{"compound": "WMoGe2", "system": "(11-20) film, about 10 Å thick", "method": "DFT (PBEsol)", "density of states N(E) averaged over approximately EF ± 0.2 eV [states/eV per atom]": 0.552}